[r²SCAN+rVV10] ScF3(100) at its fivefold site, top Sc atom (originally bonded to 5 F) carrying 1 py (py = pyridine), 1.62 nm² cell: Sc Bader charge = 2.26 e, total Bader charge on the ligands = 0.13 e, displacement of the Sc atom toward the vacuum = 0.08 Å, shortest Sc–surface bond length = 2.00 Å, number of surface atoms still bonded to the Sc atom = 5